{"compound": "C18H10Cr2O6", "space_group": "P2_1/c, no. 14", "method": "r2SCAN+rVV10", "V_zz at the Cr nucleus [×10²¹ V/m²]": 3.33, "η_Q(Cr)": 0.25, "magnitude of e²qQ/h at the Cr site [MHz]": 12.1, "highest Cr NQR frequency [MHz]": 6.10}
{"compound": "V2CS", "space_group": "R-3m", "method": "r²SCAN", "⟨V_Bader⟩(V) [Å3]": 8.5, "⟨V_Bader⟩(C) [Å3]": 11.2, "⟨V_Bader⟩(S) [Å3]": 17.9}
{"compound": "Pd12Sn3Si", "space_group": "P4/mmm", "method": "r²SCAN", "Pd 4d electron count per atom (filled states)": 9.3, "palladium 4d band centre (filled states only, Fermi level at zero) [eV]": -2.75, "Sn 5s electron count per atom (filled states)": 1.4, "tin 5s band centre (filled states only, Fermi level at zero) [eV]": -7.43, "Sn 5p electron count per atom (filled states)": 2.4, "tin 5p band centre (filled states only, Fermi level at zero) [eV]": -4.20}
{"compound": "L12 Ni3Pt", "space_group": "Pm-3m, no. 221", "method": "r²SCAN", "interband imaginary permittivity ε″ at 3 eV": 11, "interband imaginary permittivity ε″ at 5 eV": 5.5}